First-principles data

AlN, Re_{Al}, neutral defects at 1e20 cm⁻³ by r²SCAN + T-matrix and Boltzmann transport (remark: this method missed its lab check) -> mean phonon-defect scattering rate from the force-constant change alone (2 THz) 0.55 ns⁻¹, mean phonon-defect scattering rate from the force-constant change alone (3 THz) 3.2 ns⁻¹, mean phonon-defect scattering rate from the force-constant change alone (4 THz) 12 ns⁻¹, mean phonon-defect scattering rate from the force-constant change alone (6 THz) 95 ns⁻¹, mean phonon-defect scattering rate from the force-constant change alone (8 THz) 86 ns⁻¹, mean phonon-defect scattering rate from the force-constant change alone (12 THz) 61 ns⁻¹
C (Fd-3m, cubic), As_{i}, q = +2, 1 unpaired spin, defect density 1e20 cm⁻³, without phonon-carrier scattering by HSE06 (partly with r²SCAN force constants) + T-matrix and Boltzmann transport (remark: the same calculation in r2SCAN missed its lab check on dopants that give free carriers; leaves out scattering by the defect's spin or reorientation; from a small supercell, whose images affect the defect strongly) -> mean phonon-defect scattering rate from the force-constant change alone (4 THz) 1.0 ns⁻¹, mean phonon-defect scattering rate from the force-constant change alone (6 THz) 6.6 ns⁻¹, mean phonon-defect scattering rate from the force-constant change alone (8 THz) 37 ns⁻¹, mean phonon-defect scattering rate from the force-constant change alone (12 THz) 180 ns⁻¹, mean phonon-defect scattering rate from the force-constant change alone (16 THz) 200 ns⁻¹, mean phonon-defect scattering rate from the force-constant change alone (24 THz) 150 ns⁻¹
beta-Ga2O3 (C2/m, monoclinic), Er_{Ga}, octahedral Ga site, neutral charge state, defect concentration 1 × 10²⁰ cm⁻³ by r²SCAN + T-matrix and Boltzmann transport (remark: this method missed its lab check) -> mean phonon-defect scattering rate from the force-constant change alone (1.5 THz) 1.5 ns⁻¹, mean phonon-defect scattering rate from the force-constant change alone (2 THz) 8.0 ns⁻¹, mean phonon-defect scattering rate from the force-constant change alone (3 THz) 70 ns⁻¹, mean phonon-defect scattering rate from the force-constant change alone (4 THz) 57 ns⁻¹, mean phonon-defect scattering rate from the force-constant change alone (6 THz) 40 ns⁻¹
4H-SiC (P63mc, hexagonal), Sb_{C}, polytype 4H, site C_h, q = +1, N_def = 1E20 cm^-3, carrier scattering excluded by HSE06 (partly with r²SCAN force constants) + T-matrix and Boltzmann transport (remark: the same calculation in r2SCAN missed its lab check on dopants that give free carriers; the defect's scattering is probably a little low; from a small supercell, whose images affect the defect strongly) -> mean phonon-defect scattering rate from the force-constant change alone (2 THz) 0.097 ns⁻¹, mean phonon-defect scattering rate from the force-constant change alone (3 THz) 0.51 ns⁻¹, mean phonon-defect scattering rate from the force-constant change alone (4 THz) 1.8 ns⁻¹, mean phonon-defect scattering rate from the force-constant change alone (6 THz) 15 ns⁻¹, mean phonon-defect scattering rate from the force-constant change alone (8 THz) 170 ns⁻¹, mean phonon-defect scattering rate from the force-constant change alone (12 THz) 89 ns⁻¹
zinc-blende AlAs (F-43m), C on As's site, charge -1, no free-carrier scattering, 1e20 defects/cm³ by HSE06 (partly with r²SCAN force constants) + T-matrix and Boltzmann transport (remark: the same calculation in r2SCAN missed its lab check on dopants that give free carriers; the defect's scattering is probably a little low) -> mean phonon-defect scattering rate from the force-constant change alone (0.5 THz) 0.0034 ns⁻¹, mean phonon-defect scattering rate from the force-constant change alone (1 THz) 0.079 ns⁻¹, mean phonon-defect scattering rate from the force-constant change alone (1.5 THz) 0.66 ns⁻¹, mean phonon-defect scattering rate from the force-constant change alone (2 THz) 3.4 ns⁻¹, mean phonon-defect scattering rate from the force-constant change alone (3 THz) 41 ns⁻¹, mean phonon-defect scattering rate from the force-constant change alone (4 THz) 88 ns⁻¹
zinc-blende GaAs (F-43m), O on As's site, charge -1, O relaxed off the site, no free-carrier scattering, 1e20 defects/cm³ by r²SCAN + T-matrix and Boltzmann transport (remark: this method missed its lab check on dopants that give free carriers; the defect's scattering is probably a little low; rough, as a distortion around the defect is nearly unstable) -> mean phonon-defect scattering rate from the force-constant change alone (0.5 THz) 1.1 ns⁻¹, mean phonon-defect scattering rate from the force-constant change alone (1 THz) 140 ns⁻¹, mean phonon-defect scattering rate from the force-constant change alone (1.5 THz) 43 ns⁻¹, mean phonon-defect scattering rate from the force-constant change alone (2 THz) 65 ns⁻¹, mean phonon-defect scattering rate from the force-constant change alone (3 THz) 100 ns⁻¹, mean phonon-defect scattering rate from the force-constant change alone (4 THz) 77 ns⁻¹
GaP, Ge_{P}, charge -1, defect conc. 1E20 cm-3, w/o free-carrier scattering by HSE06 (partly with r²SCAN force constants) + T-matrix and Boltzmann transport (remark: the same calculation in r2SCAN missed its lab check on dopants that give free carriers; the defect's scattering is probably a little low) -> mean phonon-defect scattering rate from the force-constant change alone (0.5 THz) 0.00096 ns⁻¹, mean phonon-defect scattering rate from the force-constant change alone (1 THz) 0.017 ns⁻¹, mean phonon-defect scattering rate from the force-constant change alone (1.5 THz) 0.12 ns⁻¹, mean phonon-defect scattering rate from the force-constant change alone (2 THz) 0.66 ns⁻¹, mean phonon-defect scattering rate from the force-constant change alone (3 THz) 20 ns⁻¹
Si, Au_{Si}, charge -1, defect conc. 1E20 cm-3, w/o free-carrier scattering by HSE06 (partly with r²SCAN force constants) + T-matrix and Boltzmann transport (remark: the same calculation in r2SCAN missed its lab check on dopants that give free carriers; rough, as its electronic state depends on the k-points; the force constants are rough) -> mean phonon-defect scattering rate from the force-constant change alone (1 THz) 1.2 ns⁻¹, mean phonon-defect scattering rate from the force-constant change alone (1.5 THz) 9.9 ns⁻¹, mean phonon-defect scattering rate from the force-constant change alone (2 THz) 77 ns⁻¹, mean phonon-defect scattering rate from the force-constant change alone (3 THz) 230 ns⁻¹, mean phonon-defect scattering rate from the force-constant change alone (4 THz) 140 ns⁻¹, mean phonon-defect scattering rate from the force-constant change alone (6 THz) 97 ns⁻¹
alpha-Al2O3 (R-3c), interstitial Ni, charge +2, 2 unpaired electrons, no free-carrier scattering, 1e20 defects/cm³ by HSE06 (partly with r²SCAN force constants) + T-matrix and Boltzmann transport (remark: the same calculation in r2SCAN missed its lab check on dopants that give free carriers; the defect's scattering is probably a little low; leaves out scattering by the defect's spin or reorientation) -> mean phonon-defect scattering rate from the force-constant change alone (2 THz) 0.86 ns⁻¹, mean phonon-defect scattering rate from the force-constant change alone (3 THz) 4.4 ns⁻¹, mean phonon-defect scattering rate from the force-constant change alone (4 THz) 15 ns⁻¹, mean phonon-defect scattering rate from the force-constant change alone (6 THz) 100 ns⁻¹, mean phonon-defect scattering rate from the force-constant change alone (8 THz) 170 ns⁻¹, mean phonon-defect scattering rate from the force-constant change alone (12 THz) 190 ns⁻¹
wurtzite ZnO (P63mc), In on Zn's site, charge +1, no free-carrier scattering, 1e20 defects/cm³ by PBEsol (partly with r²SCAN force constants) + T-matrix and Boltzmann transport (remark: the same calculation in r2SCAN missed its lab check on dopants that give free carriers; the defect's scattering is probably a little low) -> mean phonon-defect scattering rate from the force-constant change alone (1.5 THz) 0.75 ns⁻¹, mean phonon-defect scattering rate from the force-constant change alone (2 THz) 3.3 ns⁻¹, mean phonon-defect scattering rate from the force-constant change alone (3 THz) 19 ns⁻¹, mean phonon-defect scattering rate from the force-constant change alone (4 THz) 8.2 ns⁻¹
GaSb, H_{Sb}, charge state -2, off-site H (interstitial–vacancy-like), free-carrier scattering neglected, defect concentration 1×10²⁰ cm⁻³ by PBEsol (partly with r²SCAN force constants) + T-matrix and Boltzmann transport (remark: the same calculation in r2SCAN missed its lab check on dopants that give free carriers; the defect's scattering is probably a little low; from a small supercell, whose images affect the defect strongly; the host's gap nearly or wholly closes in this functional; rough, as an atom is too loosely held to be harmonic) -> mean phonon-defect scattering rate from the force-constant change alone (0.5 THz) 120 ns⁻¹, mean phonon-defect scattering rate from the force-constant change alone (1 THz) 65 ns⁻¹, mean phonon-defect scattering rate from the force-constant change alone (1.5 THz) 100 ns⁻¹, mean phonon-defect scattering rate from the force-constant change alone (2 THz) 97 ns⁻¹, mean phonon-defect scattering rate from the force-constant change alone (3 THz) 110 ns⁻¹
ZnInGaO4 (R3m), W on Zn's site, ordered model, charge +4, no free-carrier scattering, 1e20 defects/cm³ by PBEsol (partly with r²SCAN force constants) + T-matrix and Boltzmann transport (remark: the same calculation in r2SCAN missed its lab check on dopants that give free carriers; the defect's scattering is probably a little low; the real, disordered material conducts heat much less well) -> mean phonon-defect scattering rate from the force-constant change alone (0.5 THz) 0.12 ns⁻¹, mean phonon-defect scattering rate from the force-constant change alone (1 THz) 1.9 ns⁻¹, mean phonon-defect scattering rate from the force-constant change alone (1.5 THz) 12 ns⁻¹, mean phonon-defect scattering rate from the force-constant change alone (2 THz) 110 ns⁻¹, mean phonon-defect scattering rate from the force-constant change alone (3 THz) 130 ns⁻¹, mean phonon-defect scattering rate from the force-constant change alone (4 THz) 130 ns⁻¹
zincblende BP (F-43m, cubic), W_{B}, charge -1, defect conc. 1E20 cm-3, w/o free-carrier scattering by r²SCAN + T-matrix and Boltzmann transport (remark: this method missed its lab check on dopants that give free carriers) -> mean phonon-defect scattering rate from the force-constant change alone (1.5 THz) 0.083 ns⁻¹, mean phonon-defect scattering rate from the force-constant change alone (2 THz) 0.26 ns⁻¹, mean phonon-defect scattering rate from the force-constant change alone (3 THz) 1.4 ns⁻¹, mean phonon-defect scattering rate from the force-constant change alone (4 THz) 4.7 ns⁻¹, mean phonon-defect scattering rate from the force-constant change alone (6 THz) 71 ns⁻¹, mean phonon-defect scattering rate from the force-constant change alone (8 THz) 180 ns⁻¹
c-BAs, O_{As}, off-centre O configuration, q = +1, n_def = 1 × 10^20 cm^-3, phonon–electron scattering omitted by PBEsol (partly with r²SCAN force constants) + T-matrix and Boltzmann transport (remark: the same calculation in r2SCAN missed its lab check on dopants that give free carriers; from a small supercell, whose images affect the defect strongly) -> mean phonon-defect scattering rate from the force-constant change alone (1.5 THz) 1.9 ns⁻¹, mean phonon-defect scattering rate from the force-constant change alone (2 THz) 8.3 ns⁻¹, mean phonon-defect scattering rate from the force-constant change alone (3 THz) 160 ns⁻¹, mean phonon-defect scattering rate from the force-constant change alone (4 THz) 110 ns⁻¹, mean phonon-defect scattering rate from the force-constant change alone (6 THz) 82 ns⁻¹, mean phonon-defect scattering rate from the force-constant change alone (8 THz) 76 ns⁻¹
Ge, P_{i}, charge +1, defect conc. 1E20 cm-3, w/o free-carrier scattering by r²SCAN + T-matrix and Boltzmann transport (remark: this method missed its lab check on dopants that give free carriers) -> mean phonon-defect scattering rate from the force-constant change alone (0.5 THz) 1.4 ns⁻¹, mean phonon-defect scattering rate from the force-constant change alone (1 THz) 150 ns⁻¹, mean phonon-defect scattering rate from the force-constant change alone (1.5 THz) 58 ns⁻¹, mean phonon-defect scattering rate from the force-constant change alone (2 THz) 91 ns⁻¹, mean phonon-defect scattering rate from the force-constant change alone (3 THz) 73 ns⁻¹, mean phonon-defect scattering rate from the force-constant change alone (4 THz) 33 ns⁻¹